DD-PBE0 on HSE06 geometries run on monoclinic ZrO₂, (Mg_Zr + Ta_Zr) complex, charge -2, spin 1/2, about C1 symmetry, nucleus: Zr with 7 O at 2.06 to 2.28 Å, 3.45 Å from the atom with the most spin (remark: hardly checked against measurements for such a metal; the isotropic part lacks core polarization) finished: b(⁹¹Zr) (axial hf coupling, A∥ = a + 2b) = 0.56 MHz
HSE06 hybrid DFT run on HfZrO4 (Pc), N on O's site next to Ta on Hf's site, polar orthorhombic phase, Hf and Zr in alternate (001) planes, charge -1, spin 1/2, on the O site with 2 Hf and 2 Zr at a mean 2.19 Å, about C1 symmetry, nucleus: Zr with 7 O at 2.04 to 2.25 Å, 3.46 Å from the atom with the most spin (remark: hardly checked against measurements for such a metal; the isotropic part lacks core polarization) finished: b(⁹¹Zr) (axial hf coupling, A∥ = a + 2b) = 0.54 MHz